First-principles data

1. amorphous mixed oxide of indium, gallium and zinc in the atomic proportions 5:1:3, Zn atom (neighbours O at 1.94, 2.01 and 2.14 Å; nearest metal Ga at 2.87 Å; 2.02 Å from the defect) with the most spin in its sphere at an O vacancy (charge +1; the missing O was bonded to 2 In and 2 Zn; nearest metals Zn at 2.0 Å, Zn at 2.0 Å, In at 2.5 Å, In at 2.7 Å and Zn at 2.8 Å): LAK on r2SCAN geometries (remark: a learned potential made the glass; it may ionize in a larger cell; this form is never the stable one in HSE06) net s spin on the atom (in its PAW sphere) 0.085 electrons, net p spin on the atom (in its PAW sphere) 0.054 electrons, net d spin on the atom (in its PAW sphere) -0.003 electrons
2. amorphous mixed oxide of indium, gallium and zinc in the atomic proportions 1:3:2, Ga atom (neighbours O at 1.86, 1.88, 1.88 and 1.94 Å; nearest metal Ga at 3.04 Å; 3.99 Å from the defect) at an O vacancy holding one H (charge 0; as H on metal; the missing O was bonded to 1 Ga and 3 Zn; nearest metals Zn at 1.4 Å, Ga at 1.8 Å, Ga at 3.2 Å, Zn at 3.4 Å and Ga at 3.6 Å): r²SCAN (remark: a learned potential made the glass; this form is never the stable one in HSE06) net s spin on the atom (in its PAW sphere) 0.003 electrons, net p spin on the atom (in its PAW sphere) 0.002 electrons, net d spin on the atom (in its PAW sphere) 0.000 electrons
3. InGaZnO₄ in a low-density amorphous state at 5.53 g/cm³, In atom (neighbours O at 2.06, 2.07, 2.13, 2.20 and 2.40 Å; nearest metal Ga at 3.14 Å; 5.38 Å from the defect) at an O vacancy holding one H (charge 0; as H on metal; the missing O was bonded to 1 In, 1 Ga and 2 Zn; nearest metals Ga at 1.9 Å, Zn at 2.0 Å, In at 2.2 Å, Zn at 2.7 Å and Ga at 3.5 Å): LAK on r2SCAN geometries (remark: a learned potential made the glass; it may ionize in a larger cell; this form is never the stable one in HSE06) net s spin on the atom (in its PAW sphere) 0.005 electrons, net p spin on the atom (in its PAW sphere) 0.001 electrons, net d spin on the atom (in its PAW sphere) 0.000 electrons
4. amorphous mixed oxide of indium, gallium and zinc in the atomic proportions 1:1:4, In atom (neighbours O at 2.05, 2.06, 2.18, 2.19 and 2.30 Å; nearest metal Zn at 3.07 Å; 3.55 Å from the defect) at interstitial H (charge 0; as H on metal; nearest metals Zn at 1.7 Å, Zn at 2.0 Å, Zn at 3.0 Å, Zn at 3.2 Å and In at 3.3 Å): LAK on r2SCAN geometries (remark: a learned potential made the glass; the structure isn't a minimum in HSE06; this form is never the stable one in HSE06) net s spin on the atom (in its PAW sphere) -0.001 electrons, net p spin on the atom (in its PAW sphere) -0.001 electrons, net d spin on the atom (in its PAW sphere) 0.000 electrons
5. amorphous In-Zn-O with In:Zn = 1:2, Zn atom (neighbours O at 1.98, 2.02, 2.03 and 2.26 Å; H at 1.71 Å; nearest metal Zn at 3.05 Å; 1.71 Å from the defect) at an O vacancy holding two H (charge +1; as two H on metals; the missing O was bonded to 1 In and 3 Zn; nearest metals Zn at 1.7 Å, In at 1.9 Å, Zn at 2.2 Å, Zn at 2.7 Å and In at 3.2 Å): HSE06 on r2SCAN geometries (remark: a learned potential made the glass; this form is never the stable one in HSE06) net s spin on the atom (in its PAW sphere) -0.001 electrons, net p spin on the atom (in its PAW sphere) 0.007 electrons, net d spin on the atom (in its PAW sphere) 0.032 electrons
6. non-crystalline Ga₂O₃, Ga atom (neighbours O at 1.88, 1.89, 1.95, 1.95 and 2.07 Å; nearest metal Ga at 2.84 Å; 4.44 Å from the defect) at an O vacancy holding one H (charge 0; as H on metal; the missing O was bonded to 3 Ga; nearest metals Ga at 1.9 Å, Ga at 2.0 Å, Ga at 3.0 Å, Ga at 3.0 Å and Ga at 3.0 Å): LAK on r2SCAN geometries (remark: a learned potential made the glass; this form is never the stable one in HSE06) net s spin on the atom (in its PAW sphere) 0.004 electrons, net p spin on the atom (in its PAW sphere) 0.002 electrons, net d spin on the atom (in its PAW sphere) 0.001 electrons
7. amorphous In-Ga-O with In:Ga = 1:1, In atom (neighbours O at 2.07, 2.13, 2.13 and 2.18 Å; nearest metal Ga at 2.95 Å; 1.92 Å from the defect) at an O vacancy (charge +1; the missing O was bonded to 2 In and 1 Ga; nearest metals Ga at 1.7 Å, In at 1.9 Å, In at 2.7 Å, Ga at 3.1 Å and Ga at 3.2 Å): r²SCAN (remark: a learned potential made the glass; this form is never the stable one in HSE06) net s spin on the atom (in its PAW sphere) 0.044 electrons, net p spin on the atom (in its PAW sphere) 0.047 electrons, net d spin on the atom (in its PAW sphere) 0.014 electrons
8. amorphous Ga-Zn-O with Ga:Zn = 2:1, O atom (neighbours Ga at 1.81 Å (which has 4 O), Ga at 1.90 Å (4 O), Ga at 2.14 Å (5 O); 2.38 Å from the defect) at an O vacancy (charge +1; the missing O was bonded to 2 Ga and 1 Zn; nearest metals Zn at 1.6 Å, Ga at 1.7 Å, Ga at 3.1 Å, Ga at 3.3 Å and Ga at 3.3 Å): HSE06 on r2SCAN geometries (remark: a learned potential made the glass; this form is never the stable one in HSE06) net s spin on the atom (in its PAW sphere) 0.006 electrons, net p spin on the atom (in its PAW sphere) 0.063 electrons
9. amorphous Ga-Zn oxide (Ga:Zn = 1:1), Zn atom (neighbours O at 1.88, 1.97 and 2.03 Å; nearest metal Ga at 2.74 Å; 1.54 Å from the defect) at an O vacancy (charge +1; the missing O was bonded to 2 Ga and 1 Zn; nearest metals Zn at 1.5 Å, Ga at 1.8 Å, Ga at 3.0 Å, Ga at 3.1 Å and Ga at 3.3 Å): r²SCAN (remark: a learned potential made the glass; this form is never the stable one in HSE06) net s spin on the atom (in its PAW sphere) 0.037 electrons, net p spin on the atom (in its PAW sphere) 0.038 electrons, net d spin on the atom (in its PAW sphere) 0.013 electrons
10. amorphous mixed oxide of indium, gallium and zinc in the atomic proportions 3:1:2, H atom (neighbours Zn at 1.92 Å (which has 5 O), In at 1.97 Å (4 O); nearest O at 2.37 and 2.57 Å) with the most spin in its sphere at interstitial H (charge 0; as H on metal; nearest metals Zn at 1.9 Å, In at 2.0 Å, Ga at 2.6 Å, In at 2.9 Å and Zn at 3.0 Å): LAK on r2SCAN geometries (remark: a learned potential made the glass; the structure isn't a minimum in HSE06; this form is never the stable one in HSE06) net s spin on the atom (in its PAW sphere) 0.164 electrons
11. amorphous In-Ga-O with In:Ga = 2:1, In atom (neighbours O at 2.09, 2.10, 2.11, 2.17 and 2.21 Å; nearest metal Ga at 3.07 Å; 2.34 Å from the defect) at an O vacancy (charge +1; the missing O was bonded to 4 In; nearest metals In at 1.9 Å, In at 2.1 Å, In at 2.3 Å, In at 2.5 Å and Ga at 3.4 Å): r²SCAN (remark: a learned potential made the glass; it may ionize in a larger cell; this form is never the stable one in HSE06) net s spin on the atom (in its PAW sphere) 0.009 electrons, net p spin on the atom (in its PAW sphere) 0.003 electrons, net d spin on the atom (in its PAW sphere) 0.004 electrons
12. amorphous mixed oxide of indium, gallium and zinc in the atomic proportions 1:2:1, In atom (neighbours O at 2.10, 2.11, 2.19, 2.19 and 2.21 Å; nearest metal Ga at 2.88 Å; 2.4 Å from the defect) at an O vacancy holding one H (charge 0; as H on metal; the missing O was bonded to 3 In and 1 Ga; nearest metals Ga at 2.2 Å, In at 2.4 Å, In at 2.5 Å, In at 2.6 Å and Zn at 3.1 Å): r²SCAN (remark: a learned potential made the glass; it may ionize in a larger cell; this form is never the stable one in HSE06) net s spin on the atom (in its PAW sphere) 0.008 electrons, net p spin on the atom (in its PAW sphere) 0.001 electrons, net d spin on the atom (in its PAW sphere) 0.000 electrons
13. amorphous In-Ga-O with In:Ga = 1:5, Ga atom (neighbours O at 1.84, 1.88, 1.92 and 1.92 Å; nearest metal Ga at 2.99 Å; 1.81 Å from the defect) at an O vacancy (charge +1; the missing O was bonded to 3 Ga; nearest metals Ga at 1.8 Å, Ga at 1.8 Å, Ga at 2.1 Å, Ga at 3.6 Å and Ga at 3.7 Å): r²SCAN (remark: a learned potential made the glass; this form is never the stable one in HSE06) net s spin on the atom (in its PAW sphere) 0.008 electrons, net p spin on the atom (in its PAW sphere) 0.008 electrons, net d spin on the atom (in its PAW sphere) 0.006 electrons
14. amorphous mixed oxide of indium, gallium and zinc in the atomic proportions 1:1:2, In atom (neighbours O at 2.13, 2.22, 2.24, 2.42 and 2.43 Å; H at 1.88 Å; nearest metal Zn at 3.10 Å; 1.88 Å from the defect) at an O vacancy holding one H (charge 0; as H on metal; the missing O was bonded to 2 In and 2 Zn; nearest metals In at 1.9 Å, Zn at 2.0 Å, Zn at 2.2 Å, In at 2.7 Å and Zn at 3.5 Å): HSE06 on r2SCAN geometries (remark: a learned potential made the glass; this form is never the stable one in HSE06) net s spin on the atom (in its PAW sphere) 0.008 electrons, net p spin on the atom (in its PAW sphere) 0.006 electrons, net d spin on the atom (in its PAW sphere) 0.002 electrons
15. amorphous Ga-Zn-O with Ga:Zn = 1:2, O atom (neighbours Ga at 1.85 Å (which has 3 O), Ga at 1.88 Å (4 O), Zn at 2.01 Å (4 O); 2.07 Å from the defect) at an O vacancy (charge +1; the missing O was bonded to 1 Ga and 3 Zn; nearest metals Ga at 1.6 Å, Zn at 2.3 Å, Zn at 2.4 Å, Zn at 2.5 Å and Ga at 3.5 Å): LAK on r2SCAN geometries (remark: a learned potential made the glass; this form is never the stable one in HSE06) net s spin on the atom (in its PAW sphere) 0.003 electrons, net p spin on the atom (in its PAW sphere) 0.047 electrons
16. amorphous Ga-Zn-O with Ga:Zn = 5:1, Ga atom (neighbours O at 1.82, 1.84, 1.86 and 1.89 Å; nearest metal Ga at 2.84 Å; 2.54 Å from the defect) at interstitial H (charge 0; as H on metal; nearest metals Ga at 2.0 Å, Ga at 2.1 Å, Ga at 2.3 Å, Ga at 2.5 Å and Ga at 3.0 Å): LAK on r2SCAN geometries (remark: a learned potential made the glass; this form is never the stable one in HSE06) net s spin on the atom (in its PAW sphere) -0.002 electrons, net p spin on the atom (in its PAW sphere) -0.004 electrons, net d spin on the atom (in its PAW sphere) -0.001 electrons
17. amorphous mixed oxide of indium, gallium and zinc in the atomic proportions 4:2:3, Zn atom (neighbours O at 1.93, 1.95, 1.96 and 1.99 Å; nearest metal Zn at 2.99 Å; 4.02 Å from the defect) at interstitial H (charge 0; as H on metal; nearest metals Zn at 1.8 Å, Ga at 2.6 Å, Zn at 2.8 Å, In at 2.8 Å and In at 3.1 Å): LAK on r2SCAN geometries (remark: a learned potential made the glass; the structure isn't a minimum in HSE06; this form is never the stable one in HSE06) net s spin on the atom (in its PAW sphere) 0.000 electrons, net p spin on the atom (in its PAW sphere) 0.003 electrons, net d spin on the atom (in its PAW sphere) 0.007 electrons
18. amorphous mixed oxide of indium, gallium and zinc in the atomic proportions 3:1:1, In atom (neighbours O at 2.11, 2.16, 2.17, 2.17, 2.22 and 2.35 Å; nearest metal Zn at 2.95 Å; 3.39 Å from the defect) at an O vacancy holding one H (charge 0; as H on metal; the missing O was bonded to 3 In and 1 Ga; nearest metals Ga at 1.6 Å, In at 2.3 Å, In at 2.5 Å, In at 3.6 Å and Ga at 3.8 Å): LAK on r2SCAN geometries (remark: a learned potential made the glass; it may ionize in a larger cell; this form is never the stable one in HSE06) net s spin on the atom (in its PAW sphere) 0.003 electrons, net p spin on the atom (in its PAW sphere) 0.004 electrons, net d spin on the atom (in its PAW sphere) 0.001 electrons
19. amorphous Ga-Zn oxide (Ga:Zn = 1:5), Zn atom (neighbours O at 1.89, 1.89, 1.97 and 2.27 Å; nearest metal Zn at 2.52 Å; 2.69 Å from the defect) at an O vacancy (charge +1; the missing O was bonded to 1 Ga and 3 Zn; nearest metals Ga at 1.7 Å, Zn at 1.9 Å, Zn at 2.2 Å, Zn at 2.7 Å and Zn at 3.3 Å): r²SCAN (remark: a learned potential made the glass; the structure isn't a minimum in HSE06; this form is never the stable one in HSE06) net s spin on the atom (in its PAW sphere) -0.002 electrons, net p spin on the atom (in its PAW sphere) -0.002 electrons, net d spin on the atom (in its PAW sphere) 0.002 electrons
20. non-crystalline In₂O₃, In atom (neighbours O at 2.04, 2.14, 2.15 and 2.16 Å; nearest metal In at 3.21 Å; 2.18 Å from the defect) at an O vacancy (charge +1; the missing O was bonded to 4 In; nearest metals In at 2.0 Å, In at 2.2 Å, In at 2.3 Å, In at 2.7 Å and In at 3.4 Å): HSE06 on r2SCAN geometries (remark: a learned potential made the glass; it may ionize in a larger cell; this form is never the stable one in HSE06) net s spin on the atom (in its PAW sphere) 0.033 electrons, net p spin on the atom (in its PAW sphere) 0.025 electrons, net d spin on the atom (in its PAW sphere) 0.008 electrons
21. amorphous mixed oxide of indium, gallium and zinc in the atomic proportions 2:1:3, O atom (neighbours Zn at 1.94 Å (which has 4 O), Zn at 1.98 Å (4 O), Zn at 1.98 Å (4 O), Zn at 2.07 Å (4 O); 2.52 Å from the defect) at interstitial H (charge 0; as H on metal; nearest metals Zn at 1.7 Å, Zn at 1.8 Å, Zn at 2.1 Å, Zn at 3.5 Å and Ga at 3.5 Å): LAK on r2SCAN geometries (remark: a learned potential made the glass; the structure isn't a minimum in HSE06; this form is never the stable one in HSE06) net s spin on the atom (in its PAW sphere) 0.003 electrons, net p spin on the atom (in its PAW sphere) 0.125 electrons
22. amorphous In-Ga-O with In:Ga = 3:1, In atom (neighbours O at 2.07, 2.12, 2.17, 2.27 and 2.30 Å; nearest metal Ga at 3.10 Å; 4.79 Å from the defect) at an O vacancy (charge +1; the missing O was bonded to 2 In and 1 Ga; nearest metals Ga at 1.8 Å, In at 2.5 Å, In at 2.6 Å, Ga at 2.9 Å and In at 3.6 Å): LAK on r2SCAN geometries (remark: a learned potential made the glass; it may ionize in a larger cell; this form is never the stable one in HSE06) net s spin on the atom (in its PAW sphere) 0.001 electrons, net p spin on the atom (in its PAW sphere) 0.000 electrons, net d spin on the atom (in its PAW sphere) 0.001 electrons
23. amorphous In-Zn oxide (In:Zn = 5:1), H atom (neighbours In at 2.03 Å (which has 5 O), In at 2.12 Å (5 O); nearest O at 2.20 and 2.54 Å) with the most spin in its sphere at interstitial H (charge 0; as H on metal; nearest metals In at 2.0 Å, In at 2.1 Å, Zn at 3.1 Å, In at 3.2 Å and In at 3.5 Å): LAK on r2SCAN geometries (remark: a learned potential made the glass; the structure isn't a minimum in HSE06; this form is never the stable one in HSE06) net s spin on the atom (in its PAW sphere) 0.214 electrons
24. amorphous mixed oxide of indium, gallium and zinc in the atomic proportions 5:1:6, O atom (neighbours Ga at 1.82 Å (which has 4 O), Zn at 1.87 Å (4 O), Zn at 1.95 Å (5 O); 2.42 Å from the defect) at interstitial H (charge 0; as H on metal; nearest metals Zn at 1.6 Å, Zn at 1.8 Å, Zn at 2.4 Å, Zn at 3.2 Å and Zn at 3.3 Å): r²SCAN (remark: a learned potential made the glass; the structure isn't a minimum in HSE06; this form is never the stable one in HSE06) net s spin on the atom (in its PAW sphere) 0.004 electrons, net p spin on the atom (in its PAW sphere) 0.113 electrons
25. amorphous mixed oxide of indium, gallium and zinc in the atomic proportions 1:4:1, Ga atom (neighbours O at 1.91, 1.91, 1.94, 1.98 and 2.00 Å; nearest metal Ga at 2.91 Å; 4.72 Å from the defect) at an O vacancy (charge +1; the missing O was bonded to 3 Ga; nearest metals Ga at 1.8 Å, Ga at 2.0 Å, Ga at 2.2 Å, Ga at 3.1 Å and Zn at 3.1 Å): r²SCAN (remark: a learned potential made the glass; it may ionize in a larger cell; this form is never the stable one in HSE06) net s spin on the atom (in its PAW sphere) 0.009 electrons, net p spin on the atom (in its PAW sphere) 0.005 electrons, net d spin on the atom (in its PAW sphere) 0.001 electrons
26. amorphous In-Zn-O with In:Zn = 1:5, Zn atom (neighbours O at 1.89, 1.94 and 1.97 Å; nearest metal Zn at 3.00 Å; 2.28 Å from the defect) at an O vacancy (charge +1; the missing O was bonded to 1 In and 3 Zn; nearest metals Zn at 2.0 Å, In at 2.0 Å, Zn at 2.3 Å, Zn at 2.4 Å and Zn at 3.6 Å): r²SCAN (remark: a learned potential made the glass; this form is never the stable one in HSE06) net s spin on the atom (in its PAW sphere) 0.005 electrons, net p spin on the atom (in its PAW sphere) 0.010 electrons, net d spin on the atom (in its PAW sphere) 0.006 electrons
27. amorphous mixed oxide of indium, gallium and zinc in the atomic proportions 1:3:6, Ga atom (neighbours O at 1.85, 1.91 and 1.92 Å; nearest metal Ga at 3.11 Å; 1.71 Å from the defect) with the most spin in its sphere at an O vacancy (charge +1; the missing O was bonded to 1 In, 2 Ga and 1 Zn; nearest metals Ga at 1.7 Å, Zn at 2.2 Å, In at 2.6 Å, Ga at 2.8 Å and Ga at 3.1 Å): LAK on r2SCAN geometries (remark: a learned potential made the glass; this form is never the stable one in HSE06) net s spin on the atom (in its PAW sphere) 0.120 electrons, net p spin on the atom (in its PAW sphere) 0.091 electrons, net d spin on the atom (in its PAW sphere) 0.004 electrons